Calculated properties

| compound | symmetry | case | method | remark | cleaving energy [J m⁻²] |
|---|---|---|---|---|---|
| zirconium pentatelluride (ZrTe<sub>5</sub>) | Cmcm | 2D sheet, 2 layers | PBE+D3(BJ) | doubtful | 0.4 |
| WMoSSe3 | Pmn21 | sheet, 4 layers | PET-OMat-S+D3(BJ) (machine-learned potential) | - | 0.6 |
| tin mercury sulfide SnHgS<sub>2</sub> | R3m | 2D sheet, 3 layers | LDA | - | 1.2 |
| WSeTe | R3m | 2D sheet, 3 layers | LDA | - | 0.3 |
| niobium oxide diiodide (NbOI<sub>2</sub>) | C2 | 2D sheet, 1 layer | r2SCAN+rVV10 | - | 0.3 |
| skippenite (Bi2Se2Te) | R-3m | sheet, 3 layers | PET-OMAD-S+D3(BJ) (machine-learned potential) | - | 0.7 |
| zirconium titanium selenide Zr<sub>3</sub>TiSe<sub>8</sub> | Pmm2 | 2D sheet, 2 layers | PBE+D3(BJ) | - | 0.4 |
| HgI2-type zinc chloride | - | 2D sheet, 1 layer | PET-OMAD-S+D3(BJ) (machine-learned potential) | - | 0.3 |
| magnesium cadmium chloride MgCd<sub>2</sub>Cl<sub>6</sub> | P-31m | 2D sheet, 3 layers | PET-OMAD-S+D3(BJ) (machine-learned potential) | - | 0.3 |
| WSSe | R3m | sheet, 3 layers | PBE+D3(BJ) | - | 0.7 |
| Ti<sub>2</sub>N<sub>2</sub>ClBr | Pmm2 | 2D sheet, 3 layers | PET-MAD-S 1.6+D3(BJ) (machine-learned potential) | - | 0.3 |
| cadmium zinc chloride CdZnCl<sub>4</sub> | C2/m | 2D sheet, 1 layer | PBEsol+D3(BJ) | - | 0.4 |
| arsenic trisulfide (As<sub>2</sub>S<sub>3</sub>) | P2<sub>1</sub>/c | 2D sheet, 1 layer | MACE-MPA-0+D3(BJ) (machine-learned potential) | - | 0.3 |
| ordered Sb₂S₀.₅Se₀.₅Te₂ | Pm | sheet, 2 layers | PET-OMat-S+D3(BJ) (machine-learned potential) | - | 0.4 |
| In₆TeSSe₄ | Cm | two-dimensional structure, 2 layers | PBE+D3(BJ) | - | 0.5 |
| BiSbSTe<sub>2</sub> | R3m | 2D sheet, 3 layers | PBE+D3(BJ) | - | 0.6 |
| 3R-MoS2 | R3m | sheet, 3 layers | MACE-MPA-0+D3(BJ) (machine-learned potential) | - | 0.6 |
| Sn<sub>3</sub>S<sub>2</sub>Se<sub>4</sub> | C2/m | 2D sheet, 1 layer | r2SCAN+D3(BJ) | - | 0.3 |
| indium gallium sulfide InGaS<sub>2</sub> | R3m | 2D sheet, 2 layers | PBE+D3(BJ) | - | 0.3 |
| InCr<sub>3</sub>O<sub>4</sub>Cl<sub>4</sub> | Pmm2 | 2D sheet, 2 layers | rVV10 | - | 0.3 |
| 2H-tantalum disulfide | P6<sub>3</sub>/mmc | 2D sheet, 3 layers | PBE+D3(BJ) | - | 0.6 |
| CdTeMoO<sub>6</sub> | P-42<sub>1</sub>m | 2D sheet, 2 layers | PBE+D3(BJ) | - | 0.5 |
| BiTeI | P3m1 | sheet, 1 layer | PBE+D3(BJ) | - | 0.3 |
| chromium tribromide (CrBr<sub>3</sub>) | R-3 | 2D sheet, 1 layer | LDA | - | 0.2 |